DFT results

Crystal, Case, Method, Remark, ECN of Sn, Maximum atomic displacement of Sn relative to its ideal position [Å], Maximum atomic displacement of O relative to its ideal position [Å]
(001) TiO2/SnO2 SL (anatase), "5 + 1 cation planes per period, cell relaxed to zero stress, I-4m2", r2SCAN+rVV10, not checked against measurements, 5.7, 0.00, 0.17